Simulation summary

[LAK on r2SCAN geometries] amorphous phase of In-Ga-Zn-O with 1:1:4 cation stoichiometry, Ga atom (bonded to 4 O; 3.66 Å from the defect) at an O vacancy holding one H (charge +1; as H on metal; the missing O was bonded to 4 Zn; nearest metals Zn at 2.1 Å, Zn at 2.3 Å, Zn at 2.4 Å, Zn at 2.6 Å and Zn at 3.3 Å) (remark: such values missed their lab check; a learned potential made the glass; includes a lasting rearrangement of the glass): gallium-71 quadrupolar coupling C_Q = 24.4 MHz
[transition-state theory on r2SCAN+rVV10] hydroxylated ZrO2(-111) in the monoclinic phase, with 4.5 bridging OH/nm², bis(cyclopentadienyl)ruthenium adsorbed, 10 Pa gas pressure, 1.33 nm² cell (remark: not checked against measurements): log10 of the equilibrium fractional coverage by the intact molecule at 250 °C, ignoring reactions = -5.1
[optB88-vdW//rev-vdW-DF2] SiBr2I adsorbed on Si-terminated ZrSi2(021) (axes c < a < b) (remark: the same calculation in rev-vdW-DF2 missed its lab check): ΔEf [HBr(g)/SiH4(g)/HI(g)/H2(g) reference] = -3.61 eV
[r2SCAN+rVV10] rock salt AlN with Zn on 33.3% of the cation sites and V on 16.7% of the cation sites, stress-free, one quasi-random Al24Zn16V8N48 cell: ECN(N) = 5.3, mean bond length around N = 2.037 Å
[HSE06-D3(BJ)//r2SCAN+rVV10] amorphous Al2O3 with 7.2 OH/nm², reaction O-[C4H12NSi]* + Mo(NtBu)2(NMe2)2 → O-Mo(NtBu)2(NMe2)* + [C4H12NSi]NMe2 (Mo(NtBu)2(NMe2)2 = bis(tert-butylimido)bis(dimethylamido)molybdenum) at a full inhibitor layer of bis(dimethylamino)dimethylsilane (bound by SiMe2(NMe2)2 + H* → SiC4H12N* + C2H7N; 1.8 per nm²), supercell area of 1.11 nm² (remark: not checked against measurements; one patch of a glass that a learned potential made; the separated products may be too high; the slab has a lower form): energy of the separated products relative to the separated reactants = 0.21 eV
[scalar-relativistic Hartree-Fock] single gas-phase pair of neutral Rh and Pb atoms, lowest state identified, atoms colliding head-on, vs. initial relative kinetic energy (remark: not checked against measurements): r_min at 1000 eV = 0.756 Å, r_min at 3000 eV = 0.554 Å
[r2SCAN with HSE06 band edges + a polaron self-interaction correction] α-Si3N4, Sr at the Si position, Wyckoff position 6c, 4-fold coordinated by N, mean distance 1.74 Å, elemental reservoirs (remark: not converged with the cell's size; not checked against measurements): defect formation energy E^f for a mid-gap Fermi level = 4.07 eV, equilibrium charge state for a mid-gap Fermi level = -1 e
[LDA + Kubo-Greenwood on PBEsol geometries] CuAl (C2/m, No. 12), vacancies created by randomly removing Cu atoms, Cu-site fraction 24%, overall site fraction 12.0/100, no phonons, direction-averaged (remark: not checked against measurements): electrical resistivity in the T → 0 limit = 24.7 μΩ·cm, specific residual resistivity of the defects ρ0/c = 2.1 μΩ cm per % of sites
[RPBE on rescaled rev-vdW-DF2 geometries] Mo in place of one Rh atom 1.8 Å below the Rh(100) surface (remark: the same calculation in rev-vdW-DF2 missed its lab check on pure metals): substitutional formation energy E_form (Mo supplied by solid molybdenum, Rh removed to solid rhodium) = -1.24 eV, energy of segregation from the corresponding site 3.7 Å deep to this site (negative if favorable) = -0.46 eV
[CCSD(T)//ωB97X-D3(BJ)] gas-phase ion-pair formation e⁻ + RhMeF2 → RhF2⁻ + CH3⁺ + e⁻ (remark: not checked against measurements): thermochemical onset at 0 K = 9.04 eV
[DFT (PBEsol)] α-cristobalite SiO2(101) with a single-silanol density of 4.9 nm⁻², band of the O-H stretch of OH bonded to Si (2 modes per cell) at the reacting site before the step O-H* + HfCp(NMe2)3 → O-Hf(C5H5)(NMe2)2* + HNMe2, simulation cell of 1.6 nm² (remark: not checked against measurements): out-of-plane IR intensity per cell = 2.6 km/mol
[ωB97M-V//ωB97X-D3(BJ)] the gas-phase dissociation LaCl3(OMe2)⁺ → LaCl3⁺ + Me2O (remark: not checked against measurements): reaction energy for dissociation at 0 K = 1.75 eV
[r2SCAN meta-GGA] a-In-Zn-O (cation ratio In:Zn = 5:1), O atom (neighbours In at 2.08 Å (which has 6 O), In at 2.22 Å (6 O), Zn at 2.25 Å (5 O), In at 2.27 Å (6 O)), melt-quench model no. 2, without defects (remark: not checked against measurements; a learned potential made the glass): initial-state O 1s core-level binding energy shift relative to the O average in the defect-free film = -0.29 eV
[HSE06 on r2SCAN+rVV10 geometries] anatase polymorph of TiO2 with substitution of 1 Ti by Dy and 1 O by F in every 8 formula units, most stable arrangement identified, cell fully relaxed at 0 GPa (remark: the same calculation in r2SCAN+rVV10 missed its lab check; the anatase cell is probably only metastable; these methods wrongly put other TiO2 phases below rutile): energy relative to rutile = -113.1 meV per formula unit
[RPBE] Nb at the coincidence interface of Mo(110) with Ta-terminated WC-type TaN(0001), one solute atom per 1.05 nm², matched at 15:14 surface cells, rotated by 0.4°, TaN strained by 1.4% and -0.7% (remark: the same calculation in r2SCAN missed its lab check; an idealized interface, with no sites tried inside the TaN): Rice-Wang change in work of separation per solute atom, solute on the TaN fracture surface (negative if embrittling) = 1.05 eV
[PBEsol ΔSCF on r2SCAN+rVV10 geometries] clean CoSi2(111) with the surface stacking sequence Si/Co/Si, Cl atom (in Cl2Si; bonded to Si; one of 2 alike) of reacted SiCl4 (split into Cl2Si (on Co) and 2 × Cl (on Co and Si)), surface coverage 0.91 nm⁻² (remark: its lab check passed, but had no case like this; other products may be lower): Cl 2p3/2 core-electron binding energy (CEBE) from EF on a scale anchored to one measured line = 199.25 eV